{"compound": "wurtzite AlN", "space_group": "P63mc", "system": "Zr-C pair (Zr_Al–C_N)", "method": "hybrid DFT (HSE06)", "binding energy E_b (Fermi level in the middle of the gap, energy cost of separating the pair) [eV]": 0.96, "binding energy E_b (Fermi level at the conduction band minimum, energy cost of separating the pair) [eV]": -0.30, "binding energy E_b (neutral defects, energy cost of separating the pair) [eV]": 3.86}
{"compound": "hexagonal Ti3GaN2", "space_group": "P63/mmc", "system": "isolated Al solute atom", "method": "DFT (r2SCAN)", "remark": "it replaces Ga", "dissolution enthalpy under solute-saturated conditions [eV]": 0.03, "volume change of the host lattice [Å³ per solute atom]": 0.3}
{"compound": "hexagonal Zr2N2Se", "space_group": "P63/mmc", "system": "As substituting for Se (As_Se)", "method": "hybrid DFT (HSE06)", "trap level E_t − E_v (0/-1) [eV]": 0.44, "trap depth E_c − E_t (0/-1) [eV]": 0.72}
{"compound": "triclinic Ti7LiCs3O16", "space_group": "P1", "system": "O vacancy (V_O), Wyckoff site 1a, x = 0.15, y = 0.44, z = 0.23", "method": "hybrid DFT (HSE06)", "remark": "further charges may be stable", "trap level E_t − E_v (+2/+1) [eV]": 3.62, "trap depth E_c − E_t (+2/+1) [eV]": 0.94}
{"compound": "rhombohedral ZnAgF3", "space_group": "R-3", "system": "paired Ag-on-Zn and Zn-on-Ag antisites, charge: 0", "method": "DFT (r2SCAN)", "antisite pair formation energy (nearby sites) [eV]": 1.20}
{"compound": "monoclinic Al4Y2Sr6O15", "space_group": "C2", "system": "La substituting for Sr (La_Sr), 2b position, fractional coordinates 0, 0.94, 0.5", "method": "r²SCAN with HSE06 band edges", "remark": "further charges may be stable", "number of unpaired electrons in the +1 charge state": 0.00, "number of unpaired electrons in the 0 charge state": 1}
{"compound": "Rh2O3(II)-type In2O3", "system": "F substituting for O (F_O), Wyckoff position 4c at (0, 0.96, 0.25), growth conditions giving the defect its lowest formation energy", "method": "r²SCAN with HSE06 band edges", "remark": "Its formation energy is below zero at every Fermi level, so either the crystal takes up this defect in bulk, or a competing phase that would limit it isn't listed", "ΔE_f(q = +1) with the Fermi energy at the VBM [eV]": -2.88, "ΔE_f(q = 0) with the Fermi energy at the VBM [eV]": -0.41}
{"compound": "(001)-oriented tetragonal SnPbTe2 surface", "space_group": "P4/mmm", "system": "PbTe termination above SnTe, from the bulk band edges", "method": "r²SCAN+rVV10", "E_vac − E_CBM [eV]": 3.5}
{"compound": "Zr5GeSb3", "space_group": "P63/mcm", "system": "neutral Zr vacancy, site 4d at 1/3 2/3 0, Zr-rich", "method": "DFT (r2SCAN)", "E_form [eV]": 1.6}
{"compound": "(001)-oriented triclinic Ca2Se3O8 surface", "space_group": "P-1", "system": "O termination above SeO", "method": "DFT (r2SCAN)", "average surface stress (f_xx + f_yy)/2 (positive in tension) [N/m]": 0.6}
{"compound": "monoclinic ZnCd5O6", "space_group": "C2/m", "system": "neutral Zn vacancy (V_Zn), Zn-rich growth conditions", "method": "DFT (r2SCAN)", "defect formation energy without geometry optimisation [eV]": 6.46, "change in net magnetisation [μB]": 0.0}
{"compound": "monoclinic SiSe2", "space_group": "P21/c", "system": "As substituting for Se (As_Se), 4e site at (0.42, 0.17, 0.4), most favorable growth conditions for the defect", "method": "r²SCAN+rVV10 with HSE06 band edges", "ΔE_f(q = +1) with the Fermi energy at the VBM [eV]": 0.75, "ΔE_f(q = 0) with the Fermi energy at the VBM [eV]": 1.05, "ΔE_f(q = -1) with the Fermi energy at the VBM [eV]": 2.59}
{"compound": "wurtzite GaN", "space_group": "P63mc", "system": "B on Ga's site next to In on Ga's site", "method": "hybrid DFT (HSE06)", "total spin moment for q = +1 [μB]": 1, "total spin moment for q = 0 [μB]": 0}
{"compound": "BaV8O21", "space_group": "P-1", "system": "Ba vacancy", "method": "r²SCAN with HSE06 band edges", "remark": "further charges may be stable", "trap level E_t − E_v (+2/-2) [eV]": 1.26, "trap depth E_c − E_t (+2/-2) [eV]": 1.16}
{"compound": "Sr2SiTe2S2", "space_group": "P21/m", "system": "(10-4) surface, ending in Sr0.5Te0.5 (out of Sr2SiTe2S2) over half a plane of Sr2SiTe2S2, Sr1.5SiTe1.5S2 (out of Sr2SiTe2S2) and Sr2SiTe2S2, from the bulk band edges", "method": "hybrid DFT (HSE06)", "VBM depth below vacuum [eV]": 3.6}
{"compound": "(10-14)-oriented rhombohedral Ta4Na2O11 surface", "space_group": "R-3c", "system": "O termination above Na, from the bulk band edges", "method": "DFT (r2SCAN)", "VBM depth below vacuum [eV]": 7.6}